GGA-PBEsol gives TiPdSi (space group P4/nmm) (remark: without LO-TO splitting) a highest zone-center phonon frequency of 446 cm⁻¹. SevenNet-0 (machine-learned potential) predicts that L12 Ni3Ge (pressure: 12 GPa) (remark: without LO-TO splitting) has a highest zone-center phonon frequency of 270 cm⁻¹. GGA-PBEsol predicts that InGa3P4 (space group P-4m2) (remark: without LO-TO splitting) has a highest zone-center phonon frequency of 368 cm⁻¹. GGA-PBEsol gives Heusler AlRu2Nb (pressure: 9 GPa) (remark: without LO-TO splitting) a highest zone-center phonon frequency of 328 cm⁻¹. PET-OMAD-S (machine-learned potential) gives W3Ta (space group Pm-3m) (remark: without LO-TO splitting) a highest zone-center phonon frequency of 208 cm⁻¹. LDA predicts that tetragonal titanium hydride (pressure: 12 GPa) (remark: without LO-TO splitting) has a highest zone-center phonon frequency of 1487 cm⁻¹. GGA-PBEsol gives Al2GaInN4 (space group P-42m) (remark: without LO-TO splitting) a highest zone-center phonon frequency of 667 cm⁻¹. PET-OMAD-S (machine-learned potential) predicts that cubic Laves phase SrPd2 (space group Fd-3m) (remark: without LO-TO splitting) has a highest zone-center phonon frequency of 219 cm⁻¹.